First-principles data

GaPtAg6 in P4/mmm by PET-MAD-S 1.6 (machine-learned potential) → energy of mixing ΔE_mix (reference states: PtAg3 and GaAg3, both in space group Pm-3m) -4.888 meV atom⁻¹